DFT results

With r2SCAN with a full core hole, we obtain for an O atom (neighbours In at 2.09 Å (which has 5 O), In at 2.14 Å (5 O), In at 2.22 Å (5 O), In at 2.32 Å (5 O); 2.66 Å from the defect) at an O vacancy (charge +2; the missing O was bonded to 3 In; nearest metals In at 2.3 Å, In at 2.5 Å, In at 2.7 Å, Ga at 3.2 Å and Ga at 3.6 Å) in InGaZnO4 in a low-density amorphous state at 4.75 g/cm³ (remark: such values missed their lab check; a learned potential made the glass) an O K-edge NEXAFS onset shift referenced to the same atom without the defect of -0.11 eV and an O K-edge absorption centroid shift relative to the same atom without the defect of -0.23 eV.